| Compound | Space group | Case | Theory | Remark | Result |
|---|---|---|---|---|---|
| Sn$_2$BO$_3$Br | P321 | - | r2SCAN | - | hole mass (harmonic mean over directions) 1.010 m_e; shear modulus (Hill average) 16.89 GPa; Young's modulus (Hill average) 44.11 GPa; elastic constant C11 83.03 GPa; elastic constant C12 50.94 GPa |
| MgCdGe2O4 | Pmm2 | - | r²SCAN+D3(BJ) | - | onset of strong absorption (10 per μm) 1.708 eV; reflectance at 589 nm 28.55 %; refractive index at 589 nm 2.769; extinction coefficient at 589 nm 1.139; refractive index at 193 nm 1.830; extinction coefficient at 193 nm 0.972 |
| Lu$_5$Cu$_4$Al | P4/mmm | - | r2SCAN | - | elastic constant C33 123.1 GPa; elastic constant C44 53.38 GPa; Poisson's ratio (Hill average) 0.276; longitudinal speed of sound in a polycrystal 3.781 km/s; transverse speed of sound in a polycrystal 2.102 km/s; elastic Debye temperature 258.7 K |
| C$_8$H$_4$N$_2$ | P2$_1$/c | - | LDA | doubtful: it includes the strain energy of another functional's geometry | energy of formation 0.17 eV per atom |
| Mn$_6$AlGe | P$\bar{6}$m2 | - | PBEsol | not the ground state | volume 11.5 Å³ per atom |
| Nb2Ni | I4/mcm | - | PET-OMat-S (machine-learned potential) | - | bulk modulus 186 GPa |
| ordered CdS0.2Se0.2Te0.6 | No. 160 | (0001) plane strained biaxially by +3% | r2SCAN | - | volume 33.0 Å³ per atom |
| Hf$_5$Bi$_4$ | I4/m | - | SCAN | - | computed band gap 0.00 eV |
| Ir$_2$Ni | P$\bar{3}$m1 | - | PBEsol | - | density of states within about 0.2 eV of the Fermi level 1.319 states/eV per atom; mean Fermi velocity 3.836 10⁵ m/s |
| CsRbO$_2$ | C2/c | - | r2SCAN | - | density 4.270 g/cm³; mean distance to the nearest neighbour 2.183 Å; lattice constant a 7.346 Å; lattice constant b 7.531 Å; lattice constant c 7.070 Å; β of the conventional cell 95.31 ° |
| Zr$_2$Ta$_2$NbCo | C2/m | [001] axis strained uniaxially by +1% | PBEsol | - | volume 18.2 Å³ per atom |
| In$_3$BiTe$_2$ | I4/mmm | - | PBEsol | - | volume 29.2 Å³ per atom |
| Sc$_4$CoCu$_2$Ga | R$\bar{3}$m | ε$_{biax}$ = +2.4% in the (10$\bar{1}$0) plane, all other strains zero | r2SCAN | - | density of states within about 0.2 eV of the Fermi level 0.608 states/eV per atom; mean in-plane stress, positive in tension 4.926 GPa |
| Au$_4$B | R$\bar{3}$m | -1.6% biaxial strain parallel to (0001) | MS-B86bl | - | density of states within about 0.2 eV of the Fermi level 0.338 states/eV per atom |
| RuPt$_4$Ni$_3$ | I4/mmm | - | PBEsol | - | bulk modulus 264 GPa |
| Mn$_3$Co$_4$Pt$_3$ | P3m1 | - | vdW-DF2 | doubtful: the run may have ended in a false, metastable or unconverged electronic or spin state | volume 13.8 Å³ per atom |
| ScTa$_2$Ga$_4$ | I4/mmm | - | r²SCAN+rVV10 | - | density of states within about 0.2 eV of the Fermi level 0.349 states/eV per atom |
| Cr6InP | Pm-3 | - | HSEsol | - | Poisson's ratio (Hill average) 0.280; longitudinal speed of sound in a polycrystal 6.560 km/s; transverse speed of sound in a polycrystal 3.626 km/s; elastic Debye temperature 526.5 K |
| C4H6N4O3S2 | P-1 | at 6 GPa | DD-r²SCANH | - | computed band gap 5.37 eV |
| Ta4CrW3N4 | I4mm | -1.5% biaxial strain in the (001) plane | PBEsol | doubtful | energy relative to the unstrained cell 12.57 meV/atom |
| TiV6Mn2 | C2/m | - | r2SCAN | - | bulk modulus 204 GPa |
| TiGeO4 | P-4m2 | - | PET-OMat-S (machine-learned potential) | - | volume 10.3 Å³ per atom |
| CsPbBr3 | Cmcm | -2% uniaxial strain along [100] | PBEsol | - | energy relative to the unstrained cell 0.982 meV/atom; uniaxial stress, positive in tension -0.416 GPa |
| Ge$_3$Si$_{13}$ | R3m | - | PBEsol | - | hole mass (harmonic mean over directions) 0.191 m_e |